{"formula": "zinc-blende ZnS", "sg": "F-43m", "case": "Fe on Zn's site, with the pure elements as reservoirs", "xc": "rev-vdW-DF2 with HSE06 band edges", "remark": "not checked against measurements", "defect formation enthalpy with the Fermi energy at midgap [eV]": 1.47, "stable charge state q at midgap EF [e]": 0.00}
{"formula": "amorphous Ga-Zn oxide (Ga:Zn = 1:1)", "case": "O atom (of a hydroxyl; neighbours Zn at 1.94 Å (which has 4 O), Zn at 2.05 Å (6 O); H at 0.975 Å; 0.97 Å from the defect) at interstitial H (charge -1; as a hydroxyl; nearest metals Zn at 2.2 Å, Zn at 2.5 Å, Ga at 2.7 Å, Ga at 2.8 Å and Ga at 3.0 Å)", "xc": "r²SCAN", "remark": "such values missed their lab check; a learned potential made the glass; metals trap two of the electrons", "¹⁷O C_Q [MHz]": -4.75, "asymmetry parameter of the nuclear quadrupole interaction": 0.66}
{"formula": "hydroxylated α-cristobalite SiO2(101) (single silanols, 4.9 OH/nm²)", "case": "band of the Hf-O stretch of OH bonded to Hf (the highest in wavenumber of 3 such; one mode per cell) at the reacting site after the step O-Hf(C5H5)(OH)2* + H2O → O-Hf(OH)3* + CpH (earlier: HfCp(NMe2)3 binds at O-H and loses NMe2 as HNMe2, then H2O replaces the grafted group's NMe2 with OH, releasing HNMe2 (twice)), cell area 1.6 nm²", "xc": "r²SCAN+rVV10", "remark": "the product may have lower forms; less sure, as it couples to atoms that were held", "band composition (share of the assigned motion) [%]": 79}
{"formula": "fluorinated monoclinic HfO2(001), with 7.6 bridging F per nm²", "case": "Cl atom (bonded to Cl) of intact adsorbed Cl2, coverage 0.95 per nm²", "xc": "r²SCAN ΔSCF on r²SCAN+rVV10 geometries", "remark": "its lab check passed, but had no case like this; one of several forms of this termination; the surface is metastable, as it has a lower form; less sure, as electrons probably drifted into a level that the hole pulls down", "BE(Cl 2p3/2) relative to E_vac of the surface prior to adsorption (single-line experimental calibration) [eV]": 205.81}
{"formula": "wurtzite aluminum nitride", "sg": "P6_3mc, hexagonal", "case": "Ca(Al)-Li(Al) associate, charge -2, spin 1/2, about Cs symmetry, nucleus: Ca with 5 N at 2.16 to 2.78 Å, part of the defect, 2.16 Å from the atom with the most spin", "xc": "DD-PBE0 on HSE06 geometries", "⁴³Ca quadrupolar coupling constant CQ [MHz]": 2.02, "spin-up minus spin-down electron count in the atom's Voronoi cell [electrons]": 0.043}
{"formula": "amorphous indium gallium zinc oxide with an atomic ratio of In:Ga:Zn = 2:1:1", "case": "In atom (neighbours O at 2.17, 2.19, 2.20, 2.24 and 2.26 Å; H at 1.87 Å; nearest metal Ga at 3.15 Å; 1.87 Å from the defect) at an O vacancy with one H 2.2 Å away (charge -1; as H on metal; the missing O was bonded to 1 In and 2 Ga; the metals nearest to the vacant site are Ga at 1.0 Å, Ga at 1.8 Å, In at 2.7 Å, In at 3.0 Å and Zn at 3.4 Å)", "xc": "r²SCAN ΔSCF", "remark": "not checked against measurements; a learned potential made the glass; metals trap two of the electrons, and in HSE06 such forms are almost never as stable as charge +1; without the cell's charged background, about 0.2 eV higher per unit of positive charge", "In 3d core-level binding energy shift relative to the In average in the defect-free film [eV]": -0.11}
{"formula": "MoSi2(110)/wz-Al0.86B0.14N(0001)/MoSi2(110) stack in short circuit", "case": "8 cation planes thick, ordered alloy with zigzag chains of the rarer cation, tetragonal MoSi2 strained to fit the film, abrupt single-domain model, at the interface that the polarization points away from", "xc": "r²SCAN+rVV10", "remark": "not checked against measurements; an electrode reconstructed", "interfacial Al–Si contact density (Al in the film, Si in the electrode) [per nm²]": 3.6, "shortest distance from a film aluminum atom to an electrode silicon atom [angstrom]": 2.71, "mean contact distance d(Al_film–Si_electrode) [angstrom]": 2.74, "interfacial Al–Mo contact density (Al in the film, Mo in the electrode) [per nm²]": 9.0, "shortest distance from a film aluminum atom to an electrode molybdenum atom [angstrom]": 2.79, "mean contact distance d(Al_film–Mo_electrode) [angstrom]": 3.07}
{"formula": "the aqueous cleavage of the Si-N bond of Si(NHSiH3)2F-NHSiH3 (a cluster model of silicon nitride) by HF with H3O⁺", "case": "3 further explicit waters, etchant at 1 mol/L, its parts already together, associative path", "xc": "ωB97M-V/C-PCM//B3LYP-D4", "remark": "this method missed its lab check; in ωB97M-V/SMD it lies below a neighboring minimum, so is no barrier from that side", "TS2 free energy referenced to the free reactants (H-transfer step, T = 25 °C) [kJ mol⁻¹]": -18.7}
{"formula": "regular C-C bond near the interface of SiO2 with the (0001) and (000-1) faces of 4H-SiC (model 4)", "case": "1.1 Å into the 4H-SiC from interface 1, the Si face, (0001), of 4H-SiC against SiO2, total charge 0, reaction: C-C + H2O → C-OH + H-C", "xc": "RPBE + transition-state theory with a kT/h prefactor", "remark": "one path at one site in one model; not checked against measurements", "log10(kf/s⁻¹) with zero-point energy correction at 125 °C": -27.9, "log10(kf/s⁻¹) with zero-point energy correction at 400 °C": -11.0, "zero-point-corrected log10 of the reverse reaction rate in s⁻¹ at 125 °C": -10.8, "zero-point-corrected log10 of the reverse reaction rate in s⁻¹ at 400 °C": -0.9}
{"formula": "intermediate in the aqueous cleavage of the Si-N bond of Si(OH)3-NHSi(OH)3 (a cluster model of silicon nitride) by HF with HCl", "case": "3 further explicit waters, etchant at 1 mol/L, its parts already together, associative path; at this point: adduct", "xc": "B3LYP-D4/C-PCM", "interatomic distance r(Si-N) for the bond to the departing group [angstrom]": 1.971, "internuclear separation R(Si–F) of the new bond [angstrom]": 1.704, "entering group–reaction centre–leaving group bond angle [deg]": 180}
{"formula": "hexagonal tantalum nitride", "sg": "P-62m, hexagonal", "case": "vacancy-mediated silicon diffusion, on the Ta sublattice, in a pair with one Ta vacancy", "xc": "HSE06 on r²SCAN geometries", "remark": "not checked against measurements; a hybrid on so coarse a k-mesh is unreliable in a metal; activation energies built on it missed their lab check", "migration barrier Em (∥ [001]) [eV]": 4.35, "maximum saddle-point energy of the dopant-moving jumps, with the lowest dopant–vacancy pair as zero [eV]": 4.35}
{"formula": "bare Ag(111)", "case": "ordered monolayer of the phosphonic acid C8H19O3P (R-PO(OH)2 → RPO3* + H2, R = octyl)", "xc": "r²SCAN+rVV10 on rev-vdW-DF2 geometries", "remark": "not checked against measurements; a small difference, which magnifies errors", "energy change per molecule added on taking the packing density from 3.47 to 3.97 per nm² (negative if energy is released) [eV]": 0.6, "energy change per molecule added on taking the packing density from 3.97 to 4.63 per nm² (negative if energy is released) [eV]": -0.1}
{"formula": "amorphous indium gallium zinc oxide with an atomic ratio of In:Ga:Zn = 1:1:4", "case": "O atom (bonded to 4 Zn; 3.97 Å from the defect) at an O vacancy with one H 3.6 Å away (charge -1; as H on metal; the missing O was bonded to 2 In and 2 Zn; the metals nearest to the vacant site are In at 1.8 Å, In at 2.1 Å, Zn at 2.3 Å, Zn at 2.4 Å and In at 3.5 Å)", "xc": "r²SCAN", "remark": "not checked against measurements; a learned potential made the glass; it may ionize in a larger cell; metals trap two of the electrons, and in HSE06 such forms are almost never as stable as charge +1; without the cell's charged background, about 0.2 eV higher per unit of positive charge; with the core hole its sign may differ", "O 1s binding energy shift in the initial-state approximation, relative to the O mean in the pristine film [eV]": 0.05, "initial-state O 1s core-level binding energy shift relative to the same atom in the defect-free structure [eV]": -0.01}
{"formula": "second transition state in the aqueous oxidation of the Si-H bond of Si(SiH3)3-H (a cluster model of silicon) by H2O2", "case": "1 further explicit water, etchant at 1 mol/L, multistep oxidation; at this point: H-O forms, Si-H breaks and O-O breaks", "xc": "B3LYP-D4/C-PCM", "interatomic distance r(Si-H) for the bond to the departing group [angstrom]": 1.536, "magnitude of the imaginary frequency ν‡ [cm^-1]": 473}
{"formula": "W(110) with 0.9 F/nm² on the terrace", "case": "etch step *WF5 + *F → WF6(g) (the W is an adatom, and takes F from the terrace), 1.13 nm² surface cell", "xc": "r²SCAN+rVV10", "remark": "not checked against measurements; a higher saddle may lie on the way; its electronic state is in doubt; the path was followed in a higher electronic state; the saddle may be that of another motion", "reverse barrier from the adsorbed products [eV]": 0.39}
{"formula": "Pt3Ti", "sg": "Pm-3m", "case": "cleavage on the (111) plane, L12 structure, cut between atomic planes 2.26 Å apart, with Pt and Ti outermost on both sides", "xc": "r²SCAN", "number of broken bonds per unit area [per nm²]": 45.1, "elastic stiffness C′_33 (x′_3 along the plane normal) [GPa]": 453}
{"formula": "amorphous Si-O-C network in which 9% of the atoms are C and none are H (model stoichiometry Si42C10O64)", "case": "reaction Si-C + HCl → Si-Cl + H-C of one molecule with one Si-C bond, at one 1.88 Å bond picked for a low transition state, with the attacked Si bonded to 2 O and 2 C, and the leaving C to 4 Si at angles of 87°, 109° and 139° to the bond, with the molecule beside it, before it reacts", "xc": "r²SCAN+rVV10", "remark": "the glass is a bond-switching model", "q_Bader(attacked Si) [e]": 3.02, "Bader charge on the leaving C atom [e]": -2.75, "atoms-in-molecules (AIM) net charge of the molecule's chlorine [e]": -0.36, "transferred-H Bader charge [e]": 0.35}
{"formula": "amorphous indium gallium zinc oxide with an atomic ratio of In:Ga:Zn = 3:2:1", "case": "In atom (bonded to 5 O; 2.85 Å from the defect) at interstitial H (charge +1; as a hydroxyl; nearest metals In at 2.5 Å, Zn at 2.5 Å, Zn at 2.8 Å, In at 2.9 Å and In at 3.0 Å)", "xc": "HSE06 on r²SCAN geometries", "remark": "such values missed their lab check, which had only other elements; a learned potential made the glass", "¹¹⁵In nuclear quadrupole coupling constant (C_Q) [MHz]": -345}
{"formula": "clean (-111) face of ZrO2 in the monoclinic phase", "case": "Br atom (bonded to 2 Zr of the surface) of reacted Br2 (split into Br (on Zr) and Br (on O and Zr)), at a coverage of 0.75/nm²", "xc": "HSE06 ΔSCF on r²SCAN+rVV10 geometries", "remark": "its lab check passed, but had no case like this; other products may be lower", "BE(Br 3d5/2) relative to E_vac of the surface prior to adsorption (single-line experimental calibration) [eV]": 73.47}
{"formula": "β-Si3N4(0001) with 6.0 OH and 6.0 NH per nm²", "case": "band of the antisymmetric Hf-N stretch of N bonded to two C and Hf (mixed with the rock of CH3 bonded to N; symmetric N-C stretch of CH3 bonded to N; 2 modes per cell) at the reacting site after the step O-H* + Hf(NMe2)4 → O-Hf(NMe2)3* + HNMe2, 1.5 nm² cell", "xc": "r²SCAN+rVV10", "remark": "the product may have lower forms", "⟨d⟩ of the stretching bonds [angstrom]": 2.012, "longitudinal Cartesian force constant between the bonded atoms [eV/Å²]": 20.0, "band composition (share of the assigned motion) [%]": 48}
{"formula": "loss of one H atom from adsorbed H2O to the Ru(0001) surface, leaving OH* and H*, at a C2H5 precoverage of 5.9 per nm²", "case": "surface cell area 1.02 nm²", "xc": "harmonic transition-state theory on RPBE//rev-vdW-DF2", "decadic logarithm of the forward rate coefficient in s⁻¹ at 200 °C": 0.7, "decadic logarithm of the forward rate coefficient in s⁻¹ at 300 °C": 2.4, "decadic logarithm of the forward rate coefficient in s⁻¹ at 400 °C": 3.7, "300 °C reverse rate constant per site at unit coverages, log10(k/s⁻¹)": 5.0, "log10 of the reactive sticking probability at 300 °C, assuming no blocking by the layer": -11.8}
{"formula": "lone Pb ad-atom directly on InP(110), with no layer in between", "xc": "r²SCAN+rVV10", "distance to the closest P atom at the energetically most favorable site [angstrom]": 2.93, "height above the topmost atom of the clean surface at the most stable adsorption site [angstrom]": 1.52, "Bader charge at the most stable site [e]": 0.48, "size of the adatom's Hirshfeld spin moment at its lowest-energy binding site [Bohr magnetons]": 0.00}
{"formula": "diamond cubic silicon", "sg": "Fd-3m, cubic", "case": "Al(Si)-Ga(Si) associate, spin magnetic moments of 1 and 0 μB in charge states -1 and -2, respectively", "xc": "HSE", "remark": "the pair isn't bound at some charges", "charge-state transition level (-/2-) referenced to the VBM [eV]": 0.96, "charge-state transition level (-/2-) under the CBM [eV]": 0.18}
{"formula": "slab model of the orthorhombic Pca21 Hf0.5Zr0.5O2 (001) surface (free-standing, 6 cation layers)", "case": "polar axis c, Hf and Zr in alternate planes, 1×2 cell, with 2 × (OH⁻ added on the positive face and H⁺ added on the negative face), doped with 1 Ce for Hf per 53 Å² cell, dopants in the outermost cation layer at the polarization's positive face", "xc": "one-shot HSE06 on r²SCAN+rVV10 orbitals and geometries", "remark": "not checked against measurements; sensitive to the arrangement of H; the k-mesh can miss a band edge", "ionisation energy of the positively polarised face [eV]": 7.60, "ionisation potential at the negatively polarised face [eV]": 6.59, "EA of the positively polarized surface [eV]": 3.00, "Eea (negatively polarised face) [eV]": 1.99, "computed band gap (counting any surface states) [eV]": 4.60}